Calculated properties

We ran rSCAN on alpha-nickel sulphide and found that its density of states within about 0.2 eV of the Fermi level is 0.655 states/eV per atom and its mean Fermi velocity is 3.329 10⁵ m/s.

When tetragonal In$_2$SbBi (No. 99) (at 1.5 gigapascals) is calculated with PBE+D3(BJ), the lattice constant a is 4.853 Å, the lattice constant c is 4.679 Å, the density is 8.445 g/cm³, the mean distance to the nearest neighbour is 3.062 Å, the shortest distance from Bi to its first shell of neighbours is 3.101 Å and the longest distance from Bi to its first shell of neighbours is 3.101 Å.

We ran DFT-PBE on a sheet of TaWTe4 and found that its formation energy is -0.2 eV/atom.

When tetragonal ordered In$_{0.5}$Ga$_{0.25}$Al$_{0.25}$P (No. 115) (under biaxial strain of -1% in the (001) plane) is calculated with DFT-r2SCAN, the volume is 23 Å³/atom.